ordered Cd0.6Hg0.4Se in I-4m2 was studied in r²SCAN+SOC, where its volume equals 29.0 Å³/atom.
wurtzite MgS in P6_3mc (starting from the wurtzite structure) was studied in DD-RSH-CAM, where its theoretical band gap equals 5.37 eV.
Ni2Cu2Al in I4/mmm was studied in PET-OMat-S (machine-learned potential), where its elastic constant C44 equals 116.7 GPa, its Poisson's ratio (Hill average) equals 0.375, its longitudinal speed of sound in a polycrystal equals 5.279 km/s, its transverse speed of sound in a polycrystal equals 2.359 km/s and its elastic Debye temperature equals 349.6 K.
NaTaOCl4 in C2 was studied in DD-r²SCANH+SOC, where its theoretical band gap equals 5.05 eV.
Within DFT (r2SCAN), Sc2Te in I4/mmm (-1.5% biaxial strain in the (001) plane) (remark: without LO-TO splitting) is found to have a highest zone-center phonon frequency of 297 cm-1.
KTlS in P2_1/m was studied in revPBE0, where its theoretical smallest direct gap equals 3.217 eV, its shear modulus (Hill average) equals 8.12 GPa, its Young's modulus (Hill average) equals 20.45 GPa, its Poisson's ratio (Hill average) equals 0.260, its longitudinal speed of sound in a polycrystal equals 2.365 km/s and its transverse speed of sound in a polycrystal equals 1.347 km/s.
Fr2Na3Cl5 in C2/m was studied in DFT (r2SCAN) (remark: without LO-TO splitting), where its highest zone-center phonon frequency equals 198 cm-1.
LuTaO4 in P2/c (uniaxial strain ∥ [010]: +2.4%) was studied in hybrid DFT (HSE06) (remark: doubtful: the k-points may have missed a band edge, or a crossing of bands), where its theoretical band gap equals 6.15 eV.
CdAgRhH6 in F-43m was studied in DFT (r2SCAN) (remark: without LO-TO splitting), where its highest zone-center phonon frequency equals 1992 cm-1.
MgCd2Zn2Te5 in R3m was studied in DFT (PBEsol), where its theoretical smallest direct gap equals 0.780 eV.
Within DFT (PBEsol), Pt2Si in I4/mmm (+5.4% shear, axes [110] and [001]) (remark: without LO-TO splitting) is found to have a highest zone-center phonon frequency of 369 cm-1.
Within r²SCAN+SOC, Ga2AlPSb2 in P3m1 is found to have a density of states within about 0.2 eV of the Fermi level of 0.024 states/eV per atom.